Calculated properties

- Li3Sb5O13 [P1]: r2SCAN meta-GGA energy of formation -1.71 eV per atom
- Cs3Fe2Cl9 [C2/m]: r2SCAN+U+rVV10 energy of formation -1.61 eV per atom